| compound | symmetry | theory | occupation n_5d per La atom | occupation n_4f per La atom | EF-referenced center of mass of the occupied La 4f partial DOS [eV] | occupation n_4s per As atom | EF-referenced center of mass of the occupied As 4s partial DOS [eV] | occupation n_4p per As atom |
|---|---|---|---|---|---|---|---|---|
| La6AsP2Te3 | C2/m | r²SCAN+rVV10 | 2.0 | 0.2 | -2.28 | 1.5 | -10.52 | 3.8 |